Calculations on barium titanium phosphide (BaTi2P2) (I4/mmm) with PBEsol+DMFT yield a theoretical band gap of 0.00 eV.

With LDA, we obtain for ordered Mg0.5Zn0.5I1.5Br0.5 (P1) a theoretical band gap of 2.89 eV.

Calculations on ordered In0.25Ga0.75As (Pm) with revPBE0 yield a theoretical band gap of 1.51 eV. In the lab, In0.25Ga0.75As (alloy, F-43m) shows a band gap of 1.18 eV (film, strained on GaAs, optical measurement).

With TM, we obtain for lanthanum carbide (La2C) (P4/mmm) a theoretical band gap of 0.00 eV.

With PBEsol+DMFT, we obtain for MoPAs (Cmc2_1) (under biaxial strain of -2.25% in the (001) plane) a theoretical band gap of 0.00 eV.

With HISS, we obtain for intermetallic SrMgZnGa2 (I-4m2) (at 1 gigapascals) a theoretical band gap of 0.00 eV.

Calculations on Pb3Si5 (Cm) with LAK yield a theoretical band gap of 0.00 eV.

Calculations on ordered In0.6Ga0.4P0.8Sb0.2 (Cm) (shear strain of +0.75% between the [100] and [010] directions) with r2SCANh yield a theoretical band gap of 1.34 eV.

With mBJ, we obtain for VInAsF6 (P3) a theoretical band gap of 3.00 eV.

With HSE06, we obtain for ordered Cd0.5Hg0.5S (R3m) a theoretical band gap of 1.04 eV.

Calculations on magnesium zirconium telluride (Mg6ZrTe8) (Fm-3m) with HSE06 yield a theoretical band gap of 0.85 eV.

With PBEsol, we obtain for W4CuAl5 (P4/mmm) a theoretical band gap of 0.00 eV.

With HSE06, we obtain for GeHfO3 (R3m) a theoretical band gap of 4.74 eV.

Calculations on Cu2MoBr6 (R-3) (-1.2% biaxial strain in the (0001) plane) with HSE06+D3(BJ) (remark: doubtful) yield a theoretical band gap of 0.37 eV.

Calculations on intermetallic TaPtTl (F-43m) with HLE17 yield a theoretical band gap of 0.41 eV.

With LDA, we obtain for zirconium chromium nitride (Zr2CrN) (P-3m1) a theoretical band gap of 0.00 eV.